According to r2SCAN+rVV10, Co2FeAl(110) on a MoO3(100) substrate has a shortest interatomic distance across the interface of 1.82 Å and an interfacial dipole energy of -1.74 eV. At the r2SCAN+rVV10 level, YCu5(10-10) on a BaSnO3(100) substrate shows a shortest interatomic distance across the interface of 2.00 Å and an interfacial dipole energy of -0.173 eV. According to r2SCAN+rVV10, Pt(100) on a BaS(100) substrate has a shortest interatomic distance across the interface of 2.37 Å and an interfacial dipole energy of 2.73 eV. According to r2SCAN+rVV10, ScPt(110) on a SrSnO3(001) substrate has a shortest interatomic distance across the interface of 1.91 Å and an interfacial dipole energy of -0.374 eV. At the r2SCAN+rVV10 level, YZn(100) on a LiF(100) substrate shows a shortest interatomic distance across the interface of 2.51 Å and an interfacial dipole energy of 0.905 eV. According to r2SCAN+rVV10, NiAl(110) on a CaI2(0001) substrate has a shortest interatomic distance across the interface of 3.83 Å and an interfacial dipole energy of 0.376 eV. At the r2SCAN+rVV10 level, I4/mmm WSi2(001) on Pmc21 AlGaN2(010) [wurtzite (10-10)] shows a shortest interatomic distance across the interface of 1.79 Å and an interfacial dipole energy of 0.569 eV. At the r2SCAN+rVV10 level, Al(111) on a rhombohedral Ga2O3(0001) substrate shows a shortest interatomic distance across the interface of 1.86 Å and an interfacial dipole energy of 0.895 eV. According to r2SCAN+rVV10, Pm-3m CuAu3(110) on Fm-3m CaO(100) has a shortest interatomic distance across the interface of 1.96 Å and an interfacial dipole energy of 2.24 eV. According to r2SCAN+rVV10, Pt(111) on a hexagonal MoS2(0001) substrate has a shortest interatomic distance across the interface of 2.44 Å and an interfacial dipole energy of 0.761 eV. According to r2SCAN+rVV10, trigonal SiO2(10-11) on a cubic C(111) substrate, lattice match 4 has a shortest interatomic distance across the interface of 1.39 Å. At the r2SCAN+rVV10 level, Li(100) on a LiCl(100) substrate shows a shortest interatomic distance across the interface of 2.49 Å and an interfacial dipole energy of 1.02 eV. At the r2SCAN+rVV10 level, P-6m2 NbN(10-12) on Fm-3m CaSe(100) shows a shortest interatomic distance across the interface of 2.39 Å and an interfacial dipole energy of 0.975 eV. At the r2SCAN+rVV10 level, LaRh(010) on a BaSnO3(100) substrate shows a shortest interatomic distance across the interface of 2.70 Å and an interfacial dipole energy of -0.914 eV. At the r2SCAN+rVV10 level, PdSb2(100) on a SrH2(001) substrate shows a shortest interatomic distance across the interface of 1.69 Å and an interfacial dipole energy of 1.75 eV. At the r2SCAN+rVV10 level, Ga(001) on a GaP(111)B substrate shows a shortest interatomic distance across the interface of 2.37 Å and an interfacial dipole energy of -0.321 eV. At the r2SCAN+rVV10 level, PdSi(011) on a NaI(100) substrate shows a shortest interatomic distance across the interface of 2.84 Å and an interfacial dipole energy of 1.06 eV. According to r2SCAN+rVV10, Lu2O3(100) on a SiO2(001) [P4_12_12] substrate has a shortest interatomic distance across the interface of 1.61 Å. According to r2SCAN+rVV10, NaTlO2(10-14) on a trigonal SiO2(10-11) substrate, lattice match 2 has a shortest interatomic distance across the interface of 1.63 Å. According to r2SCAN+rVV10, Ac(100) on a NaCl(100) substrate has a shortest interatomic distance across the interface of 3.22 Å and an interfacial dipole energy of 0.689 eV. According to r2SCAN+rVV10, Fm-3m Au(111) on Pmc21 AlGaN2(010) [wurtzite (10-10)] has a shortest interatomic distance across the interface of 2.18 Å and an interfacial dipole energy of 0.540 eV. At the r2SCAN+rVV10 level, TiN(100) on a MgO2H2(0001) substrate shows a shortest interatomic distance across the interface of 1.84 Å and an interfacial dipole energy of 1.48 eV. At the r2SCAN+rVV10 level, Pt3Ge(101) on a NaBiO3(0001) substrate shows a shortest interatomic distance across the interface of 1.82 Å and an interfacial dipole energy of 1.51 eV. At the r2SCAN+rVV10 level, ZrSiO4(100) on a Si(111) substrate shows a shortest interatomic distance across the interface of 1.78 Å. At the r2SCAN+rVV10 level, Pm-3m SrMg(100) on Fm-3m MgO(100) shows a shortest interatomic distance across the interface of 2.17 Å and an interfacial dipole energy of 1.37 eV. According to r2SCAN+rVV10, hexagonal NbN(10-10) on a BeS(110) substrate has a shortest interatomic distance across the interface of 1.69 Å and an interfacial dipole energy of 0.524 eV. According to r2SCAN+rVV10, Ti2AlN(0001) on a Ba2NF(0001) substrate has a shortest interatomic distance across the interface of 2.16 Å and an interfacial dipole energy of 2.83 eV. At the r2SCAN+rVV10 level, TiAl(110) on a cubic ZnS(110) substrate shows a shortest interatomic distance across the interface of 2.39 Å and an interfacial dipole energy of -0.308 eV. According to r2SCAN+rVV10, P4132 Ta3Al2C(100) on P42/mnm MgSb2O6(001) has a shortest interatomic distance across the interface of 1.80 Å and an interfacial dipole energy of -1.05 eV. At the r2SCAN+rVV10 level, SrSn2As2(0001) on a CaZnF4(112) substrate shows a shortest interatomic distance across the interface of 2.72 Å and an interfacial dipole energy of -0.356 eV. At the r2SCAN+rVV10 level, TiSi2(010) [Cmcm] on an InF3(01-12) substrate, lattice match 4 shows a shortest interatomic distance across the interface of 1.89 Å and an interfacial dipole energy of -2.10 eV. At the r2SCAN+rVV10 level, PtSb(10-11) on a Li2Te(111) substrate shows a shortest interatomic distance across the interface of 2.61 Å and an interfacial dipole energy of 1.57 eV.